Simulation summary

The (110) surface of B2 ScPt in Pm-3m (9.2 Å film) was studied in rev-vdW-DF2 (remark: doubtful: it includes the strain energy of another functional's geometry), where its surface energy per unit area equals 1.4 J/m2. The (010) surface of Ge3SiC in Cm (5.5 Å film) was studied in DFT-PBEsol, where its surface energy per unit area equals 0.9 J/m2. The (1 0 0) surface plane of tetragonal RhCu₃ in I4/mmm (7.3 Å thin film) was studied in DFT (LDA) (remark: doubtful: it includes the strain energy of another functional's geometry), where its surface energy per unit area equals 2.2 J/m2. Within mBEEF, the (1 0 0) surface plane of tetragonal BaAuIn₂Si in I4mm (9.2 Å thin film) (remark: doubtful: it includes the strain energy of another functional's geometry) is found to have a surface energy per unit area of 0.6 J/m2. Within r²SCAN+D3(BJ)-ATM, the (1 0 0) surface plane of orthorhombic LaO₃ in Cmcm (10.1 Å thin film) is found to have a surface energy per unit area of 1.5 J/m2. Within HISS, the (1 1 0) surface plane of tetragonal AuZn₄Ga in P4/mmm (9.7 Å thin film) (remark: doubtful: it includes the strain energy of another functional's geometry) is found to have a surface energy per unit area of 0.5 J/m2. The (112̄0) surface plane of trigonal diyttrium carbide (Y₂C) in P3̄m1 (5.3 Å thin film) was studied in DFT-r2SCAN, where its surface energy per unit area equals 1.3 J/m2. The (0 1 0) surface plane of orthorhombic Rh₆CuAl₅ in Cmmm (12.6 Å thin film) was studied in DFT-PBEsol, where its surface energy per unit area equals 2.3 J/m2. The (1 0 0) surface plane of monoclinic SrTcO₃ in C2/m (18.2 Å thin film) was studied in DFT-r2SCAN, where its surface energy per unit area equals 0.5 J/m2. Within MACE-MPA-0 (machine-learned potential), the (0 1 0) surface plane of orthorhombic TiTaAl₄ in Cmcm (12.2 Å thin film) is found to have a surface energy per unit area of 1.9 J/m2. Within EAM (force field), the (0 0 1) surface plane of tetragonal FeAu₄ in I4/mmm (9.9 Å thin film) is found to have a surface energy per unit area of 1.0 J/m2. The (11-20) surface of Ru2IrCo in P-6m2 (5.3 Å film) was studied in DFT-PBEsol, where its surface energy per unit area equals 3.5 J/m2.